r2SCAN with HSE06's shift predicts that a-Ge0.25Sb0.24Te0.23Se0.28 (remark: a learned potential made the glass) has a refractive index at 1550 nm of 4.319.

r2SCAN with HSE06's shift predicts that a-Ge0.19Te0.74S0.07 (remark: a learned potential made the glass) has a refractive index at 1550 nm of 4.154.

r2SCAN with HSE06's shift gives a-Ge0.25Sb0.2Te0.55 (remark: a learned potential made the glass) a refractive index at 1550 nm of 4.907.

r2SCAN with HSE06's shift gives a-Ga0.12Ge0.26As0.31Se0.31 (remark: a learned potential made the glass) a refractive index at 1550 nm of 3.479.

r2SCAN with HSE06's shift gives amorphous Ge45Se39Te16 (remark: a learned potential made the glass) a refractive index at 1550 nm of 3.624.

r2SCAN with HSE06's shift predicts that a-Ge0.41As0.2Te0.31Se0.08 (remark: a learned potential made the glass) has a refractive index at 1550 nm of 4.342.

r2SCAN with HSE06's shift predicts that amorphous As31Se38Te31 (remark: a learned potential made the glass) has a refractive index at 1550 nm of 3.669.

r2SCAN with HSE06's shift predicts that a-Ge0.42As0.28Se0.3 (remark: a learned potential made the glass) has a refractive index at 1550 nm of 3.964.

r2SCAN with HSE06's shift predicts that a-In0.08Ge0.09As0.1Te0.73 (remark: a learned potential made the glass) has a refractive index at 1550 nm of 4.212.

r2SCAN with HSE06's shift gives a-As0.18Sb0.31Se0.1S0.41 (remark: a learned potential made the glass) a refractive index at 1550 nm of 3.018.

r2SCAN with HSE06's shift gives a-As0.36S0.64 (remark: a learned potential made the glass) a refractive index at 1550 nm of 2.400.

r2SCAN with HSE06's shift predicts that a-Ge0.05Te0.05Se0.19S0.71 (remark: a learned potential made the glass) has a refractive index at 1550 nm of 2.250.

r2SCAN with HSE06's shift predicts that amorphous Ge37Se42S21 (remark: a learned potential made the glass) has a refractive index at 1550 nm of 2.498.

r2SCAN with HSE06's shift predicts that amorphous As33Sb31S26Se10 (remark: a learned potential made the glass) has a refractive index at 1550 nm of 3.603.

r2SCAN with HSE06's shift predicts that amorphous Sb56Se44 (remark: a learned potential made the glass) has a refractive index at 1550 nm of 4.192.